r2SCAN+rVV10 predicts that barium sulfide (space group Cmcm, orthorhombic) has a calculated direct band gap of 2.36 eV. In experiments on BaS (NaCl type, Fm-3m), the smallest direct gap is 3.94 eV (single crystal, 2 K, direct gap at X point).